{"compound": "bare Ru(0001)", "system": "surface Ru atom (bonded to H and 9 Ru; level with the adsorbate-free surface's top heavy atom) beside reacted SiMe3(OEt) (split into C4H11OSi (on Ru) and CH3 (on Ru)), coverage 0.99 per nm²", "method": "r2SCAN on r2SCAN+rVV10 geometries", "remark": "other products may be lower", "net Bader charge of the ruthenium atom in the ground state [e]": -0.01, "QTAIM charge of Ru in the presence of the core hole, including the hole's charge [e]": -0.29}